compound, space group, system, measured, functional, ionization potential [eV]
wurtzite AlAs, P63mc, "(10-10) surface, 17.4 Å film", AlAs (F-43m): ionisation energy = 6 eV, SCAN, 5.6
In2AlAs3, Imm2, "(100) surface, 4.2 Å film", -, GGA-PBEsol, 5.3
Pb₂Si₃C₅(100) slab, "C2, No. 5", 15.0 Å film, -, HSE06@PBE, 4.4
pyrite-type CdSe₂(001) slab, -, 13.5 Å film, -, GGA-PBE, 5.0
SrCd₂PSb(11-20) slab, "P3m1, No. 156", 9.0 Å film, -, GGA-PBEsol, 4.1
SnHfO₄(110) slab, "I4₁md, No. 109", 4.8 Å film, -, r²SCAN, 8.1
MgSiN₂(11-20) slab, "P3m1, No. 156", 7.7 Å film, -, GGA-PBEsol, 4.8
AlBN₂(11-20) slab, "P3m1, No. 156", 10.0 Å film, -, r²SCAN, 5.2
stishovite (SiO₂), -, "(100) facet, 6.3 Å film", SiO2 (amorphous): ionisation energy = 9.4 eV, GGA-PBEsol, 8.7
KO₃Br(11-20) slab, "R3m, No. 160", 14.8 Å film, -, WC, 6.5
zinc-blende CdSe(110) slab, -, 4.4 Å film, "CdSe (phase not stated): ionisation energy = 6.62 eV (single crystal, (110) face, 1x1 surface)", HSEsol, 6.4
BiSb5Te9, Cm, "sheet, 2 layers", -, HSEsol, 5.2
ordered PbS₀.₅Se₀.₅(100) slab, "P4/nmm, No. 129", 6.4 Å film, -, GGA-PBEsol, 4.5
LiCuHf₂Se₅, "Cmcm, No. 63", "isolated sheet, 2 layers", -, HSE, 5.2
M'-YTaO₄(010) slab, -, 16.3 Å film, -, BLYP, 7.2
GeTe, -, sheet, -, GGA-PBEsol, 4.4
InP, -, "(110)-oriented slab, about 13 Å thick, with Sb for the outermost P", -, WC, 4.3
thortveitite-type Mg₂As₂O₇(110) slab, "C2/m, No. 12", 10.2 Å film, -, PBE+D3(BJ), 7.7
BiSbTe3, R3m, "sheet, 1 layer", -, LDA+SOC, 5.2
CdCl2-type CdBr2, R-3m, "sheet, 3 layers", -, r²SCAN+D4, 7.6
Sc2GaN3, P-3m1, "(10-10) surface, 5.5 Å film", -, revTPSS, 5.3
BeTe(110) slab, "F-43m, No. 216", 7.9 Å film, -, LAK, 5.5
CdTiBrCl5, -, sheet, -, HSE03, 8.2
ordered Hf₀.₅Ti₀.₅O₂(100) slab, "P-42₁m, No. 113", 9.5 Å film, -, LAK, 8.0
B1 LiCl(110) slab, -, 14.3 Å film, -, HSE06@PBE, 7.7
rock-salt PbSe, Fm-3m, "(001) surface, 15.3 Å film", -, SCAN, 4.6
CsPbBr₃(100) slab, "I4/mcm, No. 140", 7.9 Å film, "CsPbBr3 (Pnma): ionisation energy = 5.91 eV (film, UPS)", GGA-PBE, 5.7
Pb₃Cd₂S₃Te₂(11-20) slab, "R3m, No. 160", 6.3 Å film, -, GGA-PBEsol, 4.6
In₂AlSb₃(100) slab, "I-4m2, No. 119", 6.8 Å film, -, rSCAN, 4.9
GaInAsBi(11-20) slab, "P3m1, No. 156", 8.7 Å film, -, HSE03, 4.8
monoclinic Sr₂ZnWO₆(010) slab, -, 5.6 Å film, -, GGA-PBE, 5.4
NaBiS₂(11-20) slab, "R-3m, No. 166", 12.2 Å film, -, GGA-PBE, 4.9